Calculated properties

Ga2NP (space group P3m1), Si substituting for N (site 1 of 2), 1 in 8 by r2SCAN meta-GGA => substitution energy 2.12 eV
rhombohedral ordered Ge2.5Si0.5N4 (space group R-3m), aluminum atom occupying a germanium lattice site (4-fold site), 1 in 10 by DFT (PBEsol) => substitution energy -0.82 eV
trigonal WTaS2Se2 (space group P3m1), chlorine atom occupying a sulfur lattice site (next to 3 W), 1 in 8 by rev-vdW-DF2 => substitution energy 0.83 eV
fluorite-type CuAl2, zinc atom occupying a copper lattice site, 1 in 8 by DFT (PBEsol) => substitution energy 0.66 eV
2H-WSe2, arsenic atom occupying a selenium lattice site, 1 in 16 by PET-OMat-S (machine-learned potential) (remark: doubtful: it includes the strain energy of another functional's geometry) => substitution energy 1.17 eV
monoclinic Al3Zr (space group C2/m), titanium atom occupying a zirconium lattice site, 1 in 8 by r2SCAN meta-GGA => substitution energy 0.47 eV
tetragonal ordered Cd0.5Hg0.5Br2 (space group P-4m2), tellurium atom occupying a bromine lattice site (next to 2 Hg), under +0.75% of biaxial strain in the (001) plane, 1 in 16 by PET-OMat-S+D3(BJ) (machine-learned potential) => substitution energy 1.71 eV
rhombohedral AlInCdO4 (space group R3m), gallium atom occupying an aluminum lattice site, 1 in 4 by MACE-MPA-0+D3(BJ) (machine-learned potential) => substitution energy 2.60 eV
rhombohedral ordered InGa0.5Al0.5O3 (space group R3), tin atom occupying a gallium lattice site, 1 in 4 by DFT (PBE) => substitution energy 1.76 eV
Mg4AlSb (space group R-3m), Pb substituting for Mg (10-fold site), 1 in 16 by PET-OMat-S (machine-learned potential) => substitution energy 0.32 eV
trigonal SnZrTe4 (space group P-3m1), aluminum atom occupying a tin lattice site, 1 in 4 by MACE-MPA-0 (machine-learned potential) (remark: doubtful: it includes the strain energy of another functional's geometry) => substitution energy -0.59 eV
perovskite AlSc3N, zinc atom occupying an aluminum lattice site, 1 in 7 by SevenNet-l3i5 (machine-learned potential) => substitution energy 0.49 eV
W2S3Se (space group P3m1), I substituting for Se, 1 in 4 by r2SCAN meta-GGA (remark: doubtful: it includes the strain energy of another functional's geometry) => substitution energy 2.40 eV
monoclinic ordered Ga0.5Al0.5N (space group Cm), silicon atom occupying an aluminum lattice site (site 2 of 3), 1 in 9 by DFT (PBE) (remark: doubtful: it includes the strain energy of another functional's geometry) => substitution energy 2.49 eV
15R-SiC, boron atom occupying a carbon lattice site (site 4 of 5), 1 in 20 by DFT-LDA => substitution energy 2.11 eV
monoclinic GeSi5 (space group C2/m), arsenic atom occupying a silicon lattice site (site 2 of 5), 1 in 30 by DFT (PBEsol) (remark: doubtful) => substitution energy 0.26 eV